With PBE+U, we obtain for Zn₄BiVO₈ in C2/m a ΔEf of -1.79 eV/atom.
With Stillinger-Weber (force field), we obtain for CdZn5S3Se3 in Cm (+3% biaxial strain in the (100) plane) a strain energy of 18.30 meV atom⁻¹ and an average of the two in-plane principal stresses (tension taken as positive) of 4.270 GPa.
Calculations on Pt2AuAg in P2/m (+1.5% biaxial strain in the (001) plane, other dimensions held) with PET-OMat-S (machine-learned potential) yield a strain energy of 8.913 meV atom⁻¹ and an average of the two in-plane principal stresses (tension taken as positive) of 5.579 GPa.
Calculations on Sb16Te3 in R-3m (+3% biaxial strain in the (0001) plane) with PBE+D3(BJ) yield an out-of-plane strain ε⊥ for the (0001) orientation of -3.165 %.
With PBE, we obtain for InScO₃ in P3m1 a calculated min. direct gap of 2.090 eV.
Calculations on MgPb in P6₃/mmc with PBEsol yield a basal-plane ρλ of 10.49 10⁻¹⁶ Ω m² and a ρλ product along [001] of 10.68 10⁻¹⁶ Ω m².
Calculations on Y₂RhZn in P4/mmm (+3% (001) biaxial strain) with PBE yield an average of the two in-plane principal stresses (tension taken as positive) of 3.564 GPa.
Calculations on a nanosheet of Bi₂SSeTe with PBE yield a calculated min. direct gap of 1.226 eV.
Calculations on PtPb₃Se₃Te in P4/mmm with PET-MAD-S 1.6 (machine-learned potential) yield a bulk modulus B of 53 GPa.
Calculations on Tm₇Co₅In₆Si₃ in P6̄ with PBE yield a ΔEf of -0.51 eV/atom.
With PET-OMat-S (machine-learned potential), we obtain for ScPb₂TaO₆ in Amm2 (-1% (001) biaxial strain) a volume per atom of 14.0 Å³ per atom.
Calculations on Cu₃In₂GaSe₆ in P4̄m2 with revPBE+D3(BJ) yield a lowest Γ-point phonon frequency excluding acoustic modes (imaginary reported as negative) of -213.6 1/cm.
With PBE, we obtain for silver tetraiodobismuthate (AgBiI₄) in Imma ([100], [001] shear strain component = +1.5%) (remark: doubtful) a hole effective mass mh* harmonically averaged over directions of 1.286 m0.
With PBE, we obtain for YNb₃C₃ in P6̄m2 (+3% (0001) biaxial strain) a calculated E_gap of 0.00 eV.
Calculations on Mg₂GeSnO₆ in Cc (+1.5% (100) biaxial strain) with AM05 yield a hole effective mass mh* harmonically averaged over directions of 4.243 m0.
With PET-MAD-S 1.6 (machine-learned potential), we obtain for anatase (titanium(IV) oxide) (external pressure of 10 GPa) an enthalpy relative to the P21/c phase of 56.60 meV atom⁻¹.
With SevenNet-l3i5 (machine-learned potential), we obtain for NaCuTaNbO₆ in R3 an elastic modulus C44 of 46.70 GPa, a Poisson's ratio νH in the Hill approximation of 0.352, a longitudinal sound velocity vl (polycrystalline) of 5.851 km s⁻¹, a transverse elastic wave velocity in the polycrystal of 2.796 km s⁻¹ and a Debye temperature from elastic wave velocities of 411.3 K.
Calculations on WMoS₂Te₂ in P6̄m2 with PET-OMat-S+D3(BJ) (machine-learned potential) yield a lowest Γ-point phonon frequency excluding acoustic modes (imaginary reported as negative) of 30.63 1/cm.
With r2SCAN, we obtain for In₂TeS in R3̄m a volume per atom of 26.2 Å³ per atom.
With SevenNet-0 (machine-learned potential), we obtain for TiRuIr₂O₈ in Cmm2 (uniaxially strained by +0.8% along [010]) a volume per atom of 11.0 Å³ per atom.
Calculations on SnGeSi₂O₈ in P3m1 with MACE-MPA-0 (machine-learned potential) yield a volume per atom of 21.0 Å³ per atom.
Calculations on cubic perovskite BiAlO₃ in Pm3̄m with PBEsol yield a volumetric mass density of 8.913 g/cm3, an average nearest-neighbor distance of 2.032 Å, a lattice constant a of 3.754 Å and an average nearest-neighbor distance at the 6-coordinate Al site of 1.877 Å. In the lab, BiAlO3 (perovskite, R3c) shows a density of 8.201 g/cm³ (from unit-cell volume).
With r2SCAN, we obtain for VSi3C4 in P3m1 a ΔEf of -0.20 eV/atom.
Calculations on Ni₄SiGe₃ in Pm (-0.75% (010) biaxial strain) with SevenNet-l3i5 (machine-learned potential) yield a volume per atom of 13.2 Å³ per atom.